Computed values

Compound & Symmetry & Case & Theory & Density of states within about 0.2 eV of the Fermi energy [states/eV per atom] \\
\hline
YNi4Sn6 & I-42m & (001) surface, 13.9 Å film & HSE12s & 0.375 \\